Calculated properties

1. bond-breaking step N2O* → N2* + O* on chlorine-precovered molybdenum (110), 8.9 Cl nm⁻², slab cell with a surface area of 1.12 nm²: harmonic transition-state theory on r²SCAN+rVV10//rev-vdW-DF2 (remark: the same calculation in rev-vdW-DF2 missed its lab check on clean surfaces' barriers; the barrier may be far too high, as the path may not begin at the reactant's lowest pose; the layer rearranges into a higher form than its reference, and a lower one may exist) log10(reaction probability per collision from the gas) at 300 °C, site blocking by the layer ignored 0.0